{"formula": "CeCoIn₅", "sg": "P4/mmm, No. 123", "expt.": "a = 4.613, c = 7.551 Å (tetragonal)", "xc": "PBE+D3", "lattice constant a [Å]": 4.579, "lattice constant c [Å]": 7.463}